## copper (Cu) (space group Fm-3m, no. 225), interstitial O paired with Al substituting for Cu, 108-site supercell, 4.05 Å apart, sharing 1 host neighbour, O beside 6 Cu
r2SCAN results
change in the relaxation volume on pairing: -0.3 Å³
largest displacement of a host atom: 0.19 Å
Bader charge of Al: 1.79 e
shortest Al-Cu distance: 2.45 Å
displacement of Al off the lattice site: 0.04 Å
Bader charge of O: -1.14 e